At the r2SCAN level, ScMg₄Hf₃Ir₈ [Pm3̄m, No. 221] shows a bulk resistivity at room temperature of 5.5 uOhm cm.
According to r2SCAN, Ti₂Be₂C₃ [R3̄m, No. 166] has a bulk resistivity at room temperature of 13.6 uOhm cm.
According to r2SCAN, Na₂Ta₃S₆ [P6̄2m, No. 189] has a bulk resistivity at room temperature of 95.6 uOhm cm.
According to PBEsol, TbVB₄ [Pbam, No. 55] has a bulk resistivity at room temperature of 42.3 uOhm cm.
At the r2SCAN level, Sn4Sb3 [R-3m] shows a bulk resistivity at room temperature of 17.6 uOhm cm.
According to PBEsol, Ca₂PtInGaAs₃ [P3m1, No. 156] has a bulk resistivity at room temperature of 179.5 uOhm cm.
According to r2SCAN, Mg₂Ni₉Ga₈ [I4/m, No. 87] has a bulk resistivity at room temperature of 18.6 uOhm cm.
At the r2SCAN level, Tb₂MgCu₆Al₉ [P6/mmm, No. 191] shows a bulk resistivity at room temperature of 14.1 uOhm cm.
At the PBEsol level, TaBeB [P6₃/mmc, No. 194] shows a bulk resistivity at room temperature of 9.9 uOhm cm.
According to PBEsol, Th₅Sn₃B [P6₃/mcm, No. 193] has a bulk resistivity at room temperature of 92.7 uOhm cm.
At the r2SCAN level, LiPrZn2Al2 [Cmmm] shows a bulk resistivity at room temperature of 27.5 uOhm cm.
At the r2SCAN level, NiPd₂GaTe₂ [P6₃/mmc, No. 194] shows a bulk resistivity at room temperature of 31.8 uOhm cm.
According to r2SCAN, Hf₃TlC₂ [P6₃/mmc, No. 194] has a bulk resistivity at room temperature of 16.5 uOhm cm.
At the r2SCAN level, Sb5Te4 [P-3m1] shows a bulk resistivity at room temperature of 106.5 uOhm cm.
At the r2SCAN level, HfTi₅O₆ [P6̄2m, No. 189] shows a bulk resistivity at room temperature of 30.9 uOhm cm.
At the r2SCAN level, ScHfN₂ [I4₁/amd, No. 141] shows a bulk resistivity at room temperature of 11.2 uOhm cm.
At the r2SCAN level, LiNi₂Al [I4/mmm, No. 139] shows a bulk resistivity at room temperature of 4.0 uOhm cm.
At the PBEsol level, L10 PdCd shows a bulk resistivity at room temperature of 3.1 uOhm cm.
At the r2SCAN level, TiV₄Al₂C₃ [R3̄m, No. 166] shows a bulk resistivity at room temperature of 19.3 uOhm cm.
According to r2SCAN, La₂RhIrB₂ [P2₁, No. 4] has a bulk resistivity at room temperature of 96.9 uOhm cm.
At the r2SCAN level, Ni₂Be₃Si [R3̄m, No. 166] shows a bulk resistivity at room temperature of 11.3 uOhm cm.
At the r2SCAN level, Ti2CN [I41/amd] shows a bulk resistivity at room temperature of 14.6 uOhm cm.
At the r2SCAN level, SrNiGa₆ [P4/mmm, No. 123] shows a bulk resistivity at room temperature of 14.6 uOhm cm.
According to r2SCAN, Rb₃Zn₄As₄Br [P4/mmm, No. 123] has a bulk resistivity at room temperature of 33.4 uOhm cm.
According to r2SCAN, YMg3Hf12C4N12 [Im-3m] has a bulk resistivity at room temperature of 17.8 uOhm cm.
At the r2SCAN level, YNi₄P₂ [P4₂/mnm, No. 136] shows a bulk resistivity at room temperature of 51.4 uOhm cm.
At the PBEsol level, Cu₃InS₄ [I4̄2m, No. 121] shows a bulk resistivity at room temperature of 27.1 uOhm cm.
According to r2SCAN, BaCu₉Au₄ [I4/mcm, No. 140] has a bulk resistivity at room temperature of 11.7 uOhm cm.
According to PBEsol, Sc2Mg12N3 [P-3m1] has a bulk resistivity at room temperature of 12.7 uOhm cm.
At the r2SCAN level, SmNiBC [P4/nmm, No. 129] shows a bulk resistivity at room temperature of 20.0 uOhm cm.
According to r2SCAN, CaZn2Al2Ge2 [P-6m2] has a bulk resistivity at room temperature of 21.9 uOhm cm.
At the r2SCAN level, Zr₆N₅ [P4/mmm, No. 123] shows a bulk resistivity at room temperature of 53.7 uOhm cm.